Calculated properties

compound	space group	system	functional	remark	¹⁷O NQCC [MHz]	atomic spin population (Voronoi partitioning) [electrons]
orthorhombic hafnium oxide	Pca2₁	V_O–V_Hf pair, charge -1, spin 1/2, on the O site with 3 Hf at a mean 2.10 Å, about C1 symmetry, nucleus: O with 3 Hf at 2.03 to 2.14 Å, 2.72 Å from the atom with the most spin	r²SCAN on HSE06 geometries	this charge is never the stable one; the electron may be partly the host's own	2.09	0.020